DFT results

crystal, system, theory, remark, energy relative to AbC AbbA stacking [meV per unit cell]
bilayer of GaSe-type GaInSe2 (Se-Ga-In-Se from the bottom) on ZrSe2 in AbC CaaC stacking, "anion positions in capital letters, lowest plane first, strained to remove the lattice mismatch", HSE06-D3(BJ) on r2SCAN+rVV10 geometries, "not checked against measurements; sensitive to the layer spacing, which this method didn't relax", 132.59